Simulation summary

Calculations on the point defect Zn<sub>Tl</sub> in BiTlTe<sub>2</sub> (R-3m) (1 in 7) with DFT-PBE (remark: doubtful) yield a net spin moment of the cell of 0.241 μB and a largest spin moment on one atom of 0.058 μB.
Calculations on Ge substituting for In in Sc2InN3 (P-3m1) (under +3% of biaxial strain in the (0001) plane ({111} on the underlying cubic axes), 1 in 4) with revPBE (remark: doubtful: it includes the strain energy of another functional's geometry) yield a substitution energy of 1.16 eV.